Simulation summary

We ran r2SCAN on Os on Cd's site in zinc-blende CdTe (F-43m) (net spin 2 μB at charge 0 and 3 μB at charge -1) (remark: the spin is unsure; such energies were too low in their lab check) and found that its vertical photoionization energy for electron emission from charge state -1 is 0.22 eV and its vertical transition energy for radiative hole capture, initial charge state -1 is 0.95 eV.

We ran r2SCAN+rVV10 on the ligand transfer F* + SOCl2 → Cl* + SOFCl, which hands Cl to a top Al atom (originally bonded to 5 F) on 5-coordinate surface site on α-AlF3(01-12) (cell area 1.92 nm²) (remark: this method missed its lab check on barriers; a higher saddle may lie on the way; a lower path may exist; the barrier may be largely the molecule's release from another site; the ligand ends on another atom) and found that its effective activation energy Ea,eff (largest uphill climb from any state to a later one, desorption included) is 1.81 eV.

When the etch step (*Si)2CH2 + H(g) → (*Si)CH3 + *Si• (H• breaking the C-Si back bond, from the C side; once the site has reacted with 1 H2) on hydrogen-terminated 4H-SiC(000-1) with one C-H bond per top-layer C atom (in-plane cell area of 0.98 nm²) is calculated with HSE06-D3(BJ)//r2SCAN+rVV10 (remark: on the hexagonally stacked one of this polytype's two terraces), the calculated band gap of the thin slab before the reaction step, including surface states is 3.49 eV, the energy of the highest occupied state of the initial slab, referenced to vacuum is -4.55 eV, the lowest unoccupied level of the slab relative to the vacuum level before reaction is -1.06 eV, the calculated Eg of the thin slab at the TS, surface states included is 2.16 eV and the calculated electronic band gap of the product-adsorbed thin slab, with surface states included is 1.62 eV.

When interstitial H (charge +1) in non-crystalline In–Ga–Zn oxide with [In]:[Ga]:[Zn] = 1:3:6 is calculated with r2SCAN (remark: not checked against measurements; a learned potential made the glass; without the cell's charged background, about 0.2 eV higher per unit of positive charge; with the core hole its sign may differ; some sites aren't minima in HSE06; some sites include a lasting rearrangement of the glass), the mean of 31 per-site averages of the initial-state O 1s XPS binding energy shift for non-hydroxyl oxygen within 4 Å of the defect, with respect to the same atoms in its absence is 0.10 eV, the minimum over 31 defect sites of the mean initial-state O 1s core-level binding-energy shift of non-hydroxyl O atoms within 4 Å of the defect, relative to the same atoms without the defect is -0.13 eV and the O 1s core-level shift ΔEB in the initial-state approximation, averaged over O within 4 Å of the defect excluding hydroxyl groups and referenced to those atoms without the defect (highest value among 31 sites) is 0.21 eV.

We ran r2SCAN on an O atom (bonded to 1 In and 3 Ga; to 3 Ga without the defect; 2.56 Å from the defect) at interstitial H (charge -1; as a hydroxyl; nearest metals Ga at 2.5 Å, Ga at 2.6 Å, Ga at 2.6 Å, In at 2.8 Å and In at 2.8 Å) in amorphous In-Ga-Zn oxide (In:Ga:Zn = 3:2:1) (remark: not checked against measurements; a learned potential made the glass; it may ionize in a larger cell; metals trap two of the electrons, and in HSE06 such forms are almost never as stable as charge +1; includes a lasting rearrangement of the glass; without the cell's charged background, about 0.2 eV higher per unit of positive charge; with the core hole its sign may differ) and found that its initial-state oxygen 1s core-electron binding energy minus its mean value in the film without defects is 0.44 eV and its initial-state contribution to the O 1s binding energy shift, referenced to the same atom with no defect present is 0.17 eV.

We ran PBEsol on Au on Ta's site in rock-salt TaC (Fm-3m) (remark: not checked against measurements) and found that its diagonal component of the isotropic elastic dipole tensor, P11 = P22 = P33 (positive for lattice expansion) is 8.1 eV.

We ran r2SCAN + transition-state theory with a kT/h prefactor on a Si dangling bond (backed by two Si and one Ge, a model of the Pb1 centre) near the interface of SiO2/Si0.75Ge0.25(001) strained to Si (1.0 Å into the Si0.75Ge0.25 from interface 1, total charge 0, reaction: Si-F + H2O → Si-OH + HF) (remark: one path at one site in one model; a higher saddle may be missing; not checked against measurements) and found that its log10 of the forward rate constant (s⁻¹) from the ZPE-corrected barrier at 125 °C is -4.9, its log10 of the forward rate constant (s⁻¹) from the ZPE-corrected barrier at 400 °C is 2.6, its log10 kr (s⁻¹, ZPE-corrected, T = 125 °C) is -0.2 and its log10 kr (s⁻¹, ZPE-corrected, T = 400 °C) is 5.4.

We ran LAK on r2SCAN geometries on an O atom (bonded to 2 Ga and 1 Zn; to 2 Ga and 2 Zn without the defect; 3.51 Å from the defect) at interstitial H (charge +1; as a hydroxyl; nearest metals Zn at 2.4 Å, Zn at 2.4 Å, Zn at 2.4 Å, Zn at 2.6 Å and In at 2.7 Å) in non-crystalline In–Ga–Zn oxide with [In]:[Ga]:[Zn] = 1:1:4 (remark: such values missed their lab check; a learned potential made the glass; includes a lasting rearrangement of the glass) and found that its ¹⁷O C_Q is 4.10 MHz.

When the gas-phase dissociative ionization e⁻ + LaCl2(OSiMe3) → LaCl2 + OSiMe3⁺ (rearranged) + 2 e⁻ is calculated with CCSD(T)//ωB97X-D3(BJ) (remark: not checked against measurements), the thermochemical threshold at 0 K is 11.88 eV.

We ran r2SCAN+rVV10 on SiMe3Cl adsorbed on Pt(111), with a quarter layer of O in fcc hollows (2×2) (molecularly adsorbed at 0.94 per nm²) (remark: at best metastable, as a reacted form is lower in r2SCAN+rVV10) and found that its length of the shortest adsorbate-to-surface Cl-Pt bond is 2.62 Å and its largest change in silicon-chlorine bond length on adsorption is 0.056 Å.

When Mo at the coincidence interface of Cu(111) with N-terminated WC-type TaN(0001) (one solute atom per 0.66 nm², matched at 4:3 surface cells, rotated by 30°, TaN strained by -0.6% and -0.6%) is calculated with RPBE (remark: the same calculation in r2SCAN missed its lab check; an idealized interface, with no sites tried inside the TaN; the two sides sheared, so it depends on the coverage; the fracture surfaces are metastable), the Rice-Wang ΔW_sep per solute, solute retained on the cleaved Cu surface (< 0 embrittling) is 2.35 eV.

When Mn on Ti's site in anatase TiO2 (I41/amd) (charge +1, spin 2, about Cs symmetry, nucleus: Ti with 6 O at 1.91 to 1.99 Å, 3.0 Å from the atom with the most spin) is calculated with HSE06 (remark: not checked against measurements; a lower, rearranged state exists; a state with opposed spins is lower; the ground state is unsure), the CQ(⁴⁷Ti) is -5.37 MHz and the electric field gradient asymmetry parameter is 0.26.

When a pair made of N substituting for O and N substituting for O (N_{O}–N_{O}) in hafnium silicate (#141) (charge -1, spin 1/2, about C1 symmetry, nucleus: N with 1 Si at 1.70 Å and 2 Hf at 2.14 to 2.24 Å, part of the defect and with the most spin) is calculated with HSE06 (remark: this charge is never the stable one), the site-projected net spin of p character (PAW sphere) is 0.482 electrons.

When the reaction F(g) → F(surface) on F-covered Ag(111) at a coverage of 4.6 F atoms/nm², starting from the clean surface (cell area 0.86 nm²) is calculated with RPBE//r2SCAN+rVV10 (remark: r2SCAN+rVV10 missed its lab check), the mean differential reaction energy over the range from zero to this coverage is -3.18 eV.

We ran HSE06 on a pair made of C substituting for B and C substituting for B (C_{B}–C_{B}) in cubic boron nitride (charge +1, spin 1/2, about Cs symmetry, nucleus: B with 4 N at 1.54 to 1.60 Å, 2.55 Å from the atom with the most spin, mean of 2 alike) (remark: in a test radical the isotropic part was over 25% off the all-electron value) and found that its a_iso(¹¹B) is 5.12 MHz and its ¹¹B anisotropic hyperfine constant b (A∥ = a + 2b) is 1.21 MHz.

We ran r2SCAN on r2SCAN+rVV10 geometries on a Sn atom (in C6H18N3Sn; bonded to 3 N, and to Ge of the surface) of the adsorbed product of the step Sn(NMe2)4 → Sn(NMe2)3* + NMe2* on unpassivated germanium (100) in the p(2×2) tilted-dimer structure (coverage 0.78 × 10¹⁴ cm⁻²) (remark: the product may have lower forms; less sure, as electrons probably drifted into a level that the hole pulls down) and found that its Bader charge on core-ionised Sn, counting the hole's positive charge is 1.39 e and its core-hole-induced increase in the adsorbate's Bader electron count (overestimates CT) is 0.55.